{"compound": "the aqueous cleavage of the Si-N bond of SiF3-NHSiH3 (a cluster model of silicon nitride) by OH⁻", "system": "3 further explicit waters, etchant at 1 mol/L, associative path", "method": "DLPNO-CCSD(T)/CBS//B3LYP-D4 plus ωB97M-V/SMD solvation", "remark": "this method missed its lab check", "complexation free energy at 25 °C (reactant complex minus separated reactants) [kJ/mol]": 5.2, "relative Gibbs energy of TS1 (Si-O bond forming and H transfer, 25 °C, separated reactants taken as zero) [kJ/mol]": 37.4, "ΔG for forming the first intermediate, an adduct, from the separate reactants at 25 °C [kJ/mol]": -71.5, "Gibbs free energy of the second transition state (H transfer) relative to the separated reactants at 25 °C [kJ/mol]": -5.1, "ΔG(IM2) relative to isolated reactants (adduct, T = 25 °C) [kJ/mol]": -11.1, "relative free energy ΔG of the adduct INT3 at 25 °C with the separated reactants as reference [kJ/mol]": -37.2}
{"compound": "the aqueous cleavage of the Sc-O bond of ScF2(H2O)-OSc(OH)2(H2O) (a cluster model of Sc2O3) by acid hydrolysis with H3O⁺", "system": "3 further explicit waters, etchant at 1 mol/L, hydrolysis", "method": "ωB97M-V/C-PCM//B3LYP-D4", "remark": "this method missed its lab check; includes the metal's uptake of water; the metal may hold too few waters; forms with a further bridge, which can be much lower, were left out", "complexation free energy at 25 °C (reactant complex minus separated reactants) [kJ/mol]": -134.5, "G(TS) − ΣG(isolated reactants) for Sc–O bond cleavage at 25 °C [kJ/mol]": -65.5, "relative free energy of the product complex (PC) at 25 °C, with the sum of the isolated reactants set to zero [kJ/mol]": -126.8}
{"compound": "aqueous oxidation of the Si-Si bond of SiH(OSiH3)2-SiH3 (a cluster model of silicon's native oxide) by HO2⁻", "system": "microsolvated by 3 additional H2O, c(etchant) = 1 mol/L, oxidation in multiple steps", "method": "PBE0-D3(BJ)/SMD//B3LYP-D4", "remark": "this method missed its lab check", "complexation free energy at 25 °C (reactant complex minus separated reactants) [kJ/mol]": 28.0, "Gibbs free energy of the intermediate (adduct) relative to the separated reactants at 25 °C [kJ/mol]": -5.1, "Gibbs free energy of TS2 (Si–O bond formation, Si–Si and O–O bond cleavage) relative to the separated reactants at 25 °C [kJ/mol]": 20.2, "relative free energy of the product complex (PC) at 25 °C, with the sum of the isolated reactants set to zero [kJ/mol]": -533.4}
{"compound": "Ti–O bond cleavage in Ti(OH)3-OTi(OH)3 (a cluster model of TiO2) by H2SO4 in aqueous solution", "system": "microsolvated by 3 additional H2O, c(preassociated etchant) = 1 mol/L, entering ligand first adds to the metal center", "method": "LC-ωPBE-D3(BJ)/SMD//B3LYP-D4", "remark": "this method missed its lab check; includes the metal's uptake of water; the metal may hold too few waters; forms with a further bridge, which can be much lower, were left out", "complexation free energy at 25 °C (reactant complex minus separated reactants) [kJ/mol]": -16.9, "ΔG_TS1 relative to the sum of the isolated reactants (Ti–O bond making, T = 25 °C) [kJ/mol]": 22.0, "Gibbs free energy of the intermediate (bond intact, new non-water ligand on the metal) relative to the separated reactants at 25 °C [kJ/mol]": -33.3, "relative free energy of the product complex (PC) at 25 °C, with the sum of the isolated reactants set to zero [kJ/mol]": -19.5}
{"compound": "Si-C bond breaking in the Si(OH)3-CH2SiH3 model cluster for SiC or SiCO (etch species: OH⁻, solvent: water)", "system": "no further explicit waters, etchant at 1 mol/L, associative path", "method": "LC-ωPBE-D3(BJ)/SMD//B3LYP-D4", "remark": "this method missed its lab check; with so few waters the separated reactants lie too high, so the etchant seems too reactive", "complexation free energy at 25 °C (reactant complex minus separated reactants) [kJ/mol]": -44.4, "ΔG_TS1 relative to the sum of the isolated reactants (Si–O bond making, T = 25 °C) [kJ/mol]": 16.5, "Gibbs free energy of the intermediate (adduct) relative to the separated reactants at 25 °C [kJ/mol]": -13.8, "G_rel(TS2) at 25 °C (Si–C bond rupture and H transfer, separated reactants = 0) [kJ/mol]": 50.8, "relative free energy of the product complex (PC) at 25 °C, with the sum of the isolated reactants set to zero [kJ/mol]": -110.9}
{"compound": "aqueous-phase rupture of the Si–O linkage by the H2F3⁻ ion in a silylated oxide or low-permittivity film modeled as the cluster Si(CH3)3-OSi(OH)3", "system": "3 extra explicit H2O, [etchant] = 1 M, direct route, no adduct", "method": "LC-ωPBE-D3(BJ)/SMD//B3LYP-D4", "remark": "this method missed its lab check", "complexation free energy at 25 °C (reactant complex minus separated reactants) [kJ/mol]": 15.1, "ΔG‡ relative to separated reactants (Si–F forming, Si–O breaking, 2 H transfers, 25 °C) [kJ/mol]": 87.6, "relative free energy of the product complex (PC) at 25 °C, with the sum of the isolated reactants set to zero [kJ/mol]": 15.7}
{"compound": "aqueous cleavage of the Si-N bond of Si(NHSiH3)3-NH2 (a cluster model of silicon nitride) by H2O2 (keeping its O-O bond)", "system": "3 additional explicit water molecules, 1 M etchant, associative mechanism", "method": "LC-ωPBE-D3(BJ)/SMD//B3LYP-D4", "remark": "this method missed its lab check", "complexation free energy at 25 °C (reactant complex minus separated reactants) [kJ/mol]": 23.9, "ΔG_TS1 relative to the sum of the isolated reactants (Si–O bond making, T = 25 °C) [kJ/mol]": 55.4, "Gibbs free energy of the intermediate (adduct) relative to the separated reactants at 25 °C [kJ/mol]": 13.6, "Gibbs free energy change ΔG on going from the separated reactants to the second TS (Si–N scission) at 25 °C [kJ/mol]": 25.2, "relative free energy of the product complex (PC) at 25 °C, with the sum of the isolated reactants set to zero [kJ/mol]": -18.2}
{"compound": "aqueous cleavage of the Si-O bond of SiH2(OH)-OSiH3 (a cluster model of hydrogen silsesquioxane) by water (helped by H3PO4)", "system": "3 additional explicit water molecules, 1 M etchant, associative mechanism", "method": "LC-ωPBE-D3(BJ)/SMD//B3LYP-D4", "remark": "this method missed its lab check", "complexation free energy at 25 °C (reactant complex minus separated reactants) [kJ/mol]": 28.0, "ΔG_TS1 relative to the sum of the isolated reactants (Si–O bond making, T = 25 °C) [kJ/mol]": 50.2, "Gibbs free energy of the intermediate (adduct) relative to the separated reactants at 25 °C [kJ/mol]": 51.0, "free energy at 25 °C of the transition state TS2 for Si–O cleavage with 4-fold H transfer relative to the reactants at infinite separation [kJ/mol]": 69.3, "relative free energy of the product complex (PC) at 25 °C, with the sum of the isolated reactants set to zero [kJ/mol]": 42.5}
{"compound": "ethylenediamine-promoted Si–Ge bond hydrolysis of the SiGe cluster model Si(GeH3)(OH)2-GeH3 in water", "system": "3 additional explicit water molecules, 1 M etchant, associative mechanism", "method": "LC-ωPBE-D3(BJ)/SMD//B3LYP-D4", "remark": "this method missed its lab check", "complexation free energy at 25 °C (reactant complex minus separated reactants) [kJ/mol]": -4.0, "relative Gibbs energy of TS1 (Si-O bond forming and H transfer, 25 °C, separated reactants taken as zero) [kJ/mol]": 42.4, "ΔG for forming the first intermediate, an adduct, from the separate reactants at 25 °C [kJ/mol]": 30.9, "ΔG(IM2) relative to isolated reactants (bond cleaved, new group on central atom, T = 25 °C) [kJ/mol]": -7.8, "free energy of the H-transfer transition state TS3 relative to the isolated reactants at 25 °C [kJ/mol]": 4.0, "relative free energy of the product complex (PC) at 25 °C, with the sum of the isolated reactants set to zero [kJ/mol]": -92.2}
{"compound": "aqueous-phase scission of the tin–oxygen bond in Sn(OH)3-OSn(OH)3 (a molecular model for SnO2) by the H2PO4⁻ ion", "system": "3 additional explicit waters, etchant concentration 1 mol/L, via initial coordination of the entering group to the metal", "method": "ωB97M-V/SMD//B3LYP-D4", "remark": "this method missed its lab check; includes the metal's uptake of water; the metal may hold too few waters; forms with a further bridge, which can be much lower, were left out", "complexation free energy at 25 °C (reactant complex minus separated reactants) [kJ/mol]": -52.4, "ΔG_TS1 relative to the sum of the isolated reactants (Sn–O bond making, T = 25 °C) [kJ/mol]": -48.3, "Gibbs free energy of the intermediate (bond intact, new non-water ligand on the metal) relative to the separated reactants at 25 °C [kJ/mol]": -102.9, "Gibbs free energy change ΔG on going from the separated reactants to the second TS (Sn–O scission) at 25 °C [kJ/mol]": -62.4, "relative free energy of the product complex (PC) at 25 °C, with the sum of the isolated reactants set to zero [kJ/mol]": -69.9}
{"compound": "aqueous-phase scission of the indium–antimony bond in InCl2(H2O)-SbH2 (a molecular model for InSb) by the OH⁻ ion", "system": "3 extra explicit H2O, [etchant] = 1 M, hydrolysis pathway", "method": "r2SCAN-D4/SMD//B3LYP-D4", "remark": "this method missed its lab check; includes the metal's uptake of water; the metal may hold too few waters", "complexation free energy at 25 °C (reactant complex minus separated reactants) [kJ/mol]": -37.1, "Gibbs energy of the intermediate relative to the separated reactants (with the bond broken and no new group other than water on the metal, 25 °C) [kJ/mol]": 64.3, "Gibbs free energy of the second transition state (H transfer) relative to the separated reactants at 25 °C [kJ/mol]": 71.0, "relative free energy of the product complex (PC) at 25 °C, with the sum of the isolated reactants set to zero [kJ/mol]": 16.8}
{"compound": "the aqueous cleavage of the Si-C bond of Si(NH2)3-CH2SiH3 (a cluster model of SiCN) by OH⁻", "system": "3 further explicit waters, etchant at 1 mol/L, associative path", "method": "LC-ωPBE-D3(BJ)/SMD//B3LYP-D4", "remark": "this method missed its lab check", "complexation free energy at 25 °C (reactant complex minus separated reactants) [kJ/mol]": 28.6, "ΔG_TS1 relative to the sum of the isolated reactants (Si–O bond making, T = 25 °C) [kJ/mol]": 73.4, "Gibbs free energy of the intermediate (adduct) relative to the separated reactants at 25 °C [kJ/mol]": 56.4, "G_rel(TS2) at 25 °C (Si–C bond rupture and H transfer, separated reactants = 0) [kJ/mol]": 120.1, "relative free energy of the product complex (PC) at 25 °C, with the sum of the isolated reactants set to zero [kJ/mol]": -70.1}
{"compound": "the aqueous cleavage of the Si-O bond of SiF3-OSi(OH)2F (a cluster model of SiO2) by HF", "system": "3 further explicit waters, etchant at 1 mol/L, associative path", "method": "ωB97M-V/SMD//B3LYP-D4", "remark": "this method missed its lab check", "complexation free energy at 25 °C (reactant complex minus separated reactants) [kJ/mol]": 17.2, "relative Gibbs energy of TS1 (Si-F bond forming and H transfer, 25 °C, separated reactants taken as zero) [kJ/mol]": 21.4, "ΔG for forming the first intermediate, an adduct, from the separate reactants at 25 °C [kJ/mol]": -7.4, "G_rel of the second TS (H transfer and Si–O bond formation, 25 °C, zero at the isolated reactants) [kJ/mol]": 8.9, "ΔG(IM2) relative to isolated reactants (adduct, T = 25 °C) [kJ/mol]": 0.3, "relative free energy ΔG of the adduct INT3 at 25 °C with the separated reactants as reference [kJ/mol]": -6.2}
{"compound": "Si–N bond cleavage in SiH2(NH2)–NHSiH3 (cluster model of H-rich nitride or polysilazane) by HF in aqueous solution", "system": "3 additional explicit water molecules, 1 M etchant, associative mechanism", "method": "ωB97M-V/SMD//B3LYP-D4", "remark": "this method missed its lab check", "complexation free energy at 25 °C (reactant complex minus separated reactants) [kJ/mol]": 10.9, "ΔG_TS1 relative to the sum of the isolated reactants (Si–F bond making, T = 25 °C) [kJ/mol]": 16.2, "ΔG for forming the first intermediate, an adduct, from the separate reactants at 25 °C [kJ/mol]": -43.5, "relative free energy ΔG of transition state 2 (Si–O bond making accompanied by 2 H transfers) at 25 °C with the separated reactants taken as zero [kJ/mol]": 21.6, "ΔG(IM2) relative to isolated reactants (adduct, T = 25 °C) [kJ/mol]": -46.0, "relative free energy of the product complex (PC) at 25 °C, with the sum of the isolated reactants set to zero [kJ/mol]": -71.0}
{"compound": "combined attack of HF and H3O⁺ in water that cleaves the Ta–N bond of the oxidized tantalum nitride surface model TaO(OH)2-NHTaO(OH)2", "system": "microsolvated by 3 additional H2O, c(preassociated etchant) = 1 mol/L, entering ligand first adds to the metal center", "method": "ωB97M-V/C-PCM//B3LYP-D4", "remark": "this method missed its lab check; includes the metal's uptake of water; the metal may hold too few waters; forms with a further bridge, which can be much lower, were left out", "complexation free energy at 25 °C (reactant complex minus separated reactants) [kJ/mol]": -150.5, "relative Gibbs energy of TS1 (Ta-F bond forming and H transfer, 25 °C, separated reactants taken as zero) [kJ/mol]": -146.2, "Gibbs free energy of the intermediate (bond intact, new non-water ligand on the metal) relative to the separated reactants at 25 °C [kJ/mol]": -212.6, "Gibbs free energy change ΔG on going from the separated reactants to the second TS (Ta–N scission) at 25 °C [kJ/mol]": -148.8, "relative free energy of the product complex (PC) at 25 °C, with the sum of the isolated reactants set to zero [kJ/mol]": -259.4}
{"compound": "aqueous cleavage of the Si-H bond of Si(BH3⁻)(SiH3)(OH)-H (a cluster model of silicon with boron) by HF", "system": "3 additional explicit water molecules, 1 M etchant, associative mechanism", "method": "PBE0-D3(BJ)/SMD//B3LYP-D4", "remark": "this method missed its lab check", "complexation free energy at 25 °C (reactant complex minus separated reactants) [kJ/mol]": 17.2, "relative Gibbs energy of TS1 (Si-F bond forming and H transfer, 25 °C, separated reactants taken as zero) [kJ/mol]": 94.8, "Gibbs free energy of the intermediate (adduct) relative to the separated reactants at 25 °C [kJ/mol]": 91.0, "ΔG(separated reactants → TS2) at 25 °C (3 H transfers with Si–H bond breaking) [kJ/mol]": 105.6, "relative free energy of the product complex (PC) at 25 °C, with the sum of the isolated reactants set to zero [kJ/mol]": -69.5}